At the r²SCAN+rVV10 level, Cu<sub>3</sub>ZnS<sub>8</sub> [R-3] shows a mean atomic volume of 16.3 Å³/atom. According to r²SCAN+rVV10, RbNaS [P6<sub>3</sub>/mmc] has a total magnetic moment per atom of 0.00 Bohr magnetons per atom.